Computed values

formation of Ge(OH)(OOH)(GeH<sub>3</sub>)<sub>2</sub> and GeH<sub>3</sub>(OH) from H<sub>2</sub>O<sub>2</sub> and Ge(OH)(GeH<sub>3</sub>)<sub>2</sub>(OGeH<sub>3</sub>) in aqueous solution, undissociated molecules at 1 mol/L in pure water, no explicit solvent | r2SCAN-D4/SMD//B3LYP-D4 (remark: checked against only a few measurements) | free-energy change ΔG from reactants to products at 25 °C -2.4 kJ/mol
F-adsorbed HfN(100) (θ = 9.8 F/nm², initially adsorbate-free surface), reaction HF(g) → F(surface) + 1/2 H2(g), 0.81 nm² cell | r2SCAN+rVV10 (remark: not checked against measurements; a rebuilt layer, which a real surface needn't reach; r2SCAN+rVV10's magnetism here may be an artefact) | average reaction energy from zero to this coverage -2.47 eV